GeSiCSn (R3m)
functional: DFT (PBEsol)
energy of formation: 0.4 eV/atom

CsRbO2 (C2221)
functional: GAM
remark: doubtful: it includes the strain energy of another functional's geometry
energy of formation: -0.8 eV/atom

ScYAl2N4 (P2/m)
functional: r2SCAN meta-GGA
energy of formation: -1.6 eV/atom

CdBePH (P3m1)
functional: r²SCAN+D3(BJ)
remark: doubtful: it includes the strain energy of another functional's geometry
energy of formation: 0.0 eV/atom

NaIn2Br3 (Immm)
functional: r²SCAN+rVV10
energy of formation: -1.2 eV/atom

ZrNbAs2 (P63mc)
functional: optB88-vdW
remark: doubtful: it includes the strain energy of another functional's geometry
energy of formation: -0.8 eV/atom

Cs2NaAlBr6 (Fm-3m)
functional: MS0
energy of formation: -1.7 eV/atom

Li2NaAuO (P4/mmm)
functional: SOGGA11
energy of formation: -0.8 eV/atom